{"compound": "CsAg2AuS2", "space_group": "C2/c", "method": "r²SCAN", "Cs-site bond length averaged over the 18 nearest neighbours [Å]": 4.049}